Calculated properties

VASP (LDA) predicts that the Tl recoil in GaP under +2.5% strain has a threshold electron energy Eth for atomic displacement of 690 keV, a Frenkel defect energy of 6.16 eV, an activation energy Ea for return to the lattice site of 0.0253 eV and a relaxation volume per defect pair of 2.33 Å³.
VASP (LDA) gives the Tl recoil in InP under −1% strain a threshold electron energy Eth for atomic displacement of 623 keV, a Frenkel defect energy of 4.81 eV, an activation energy Ea for return to the lattice site of 0.390 eV and a relaxation volume per defect pair of -12.1 Å³.
PBEsol Born-Oppenheimer dynamics with relativistic knock-on kinematics predicts that the Al recoil in GaAs under +1% strain has a threshold electron energy Eth for atomic displacement of 84.7 keV.
VASP (LDA) gives the Zn recoil in GaN under +0.8% strain a threshold electron energy Eth for atomic displacement of 340 keV, a Frenkel defect energy of 8.11 eV, an activation energy Ea for return to the lattice site of 0.624 eV and a relaxation volume per defect pair of 12.4 Å³.
PBEsol Born-Oppenheimer dynamics with relativistic knock-on kinematics gives the Cd recoil in GaSb under −2.5% strain a threshold electron energy Eth for atomic displacement of 242 keV.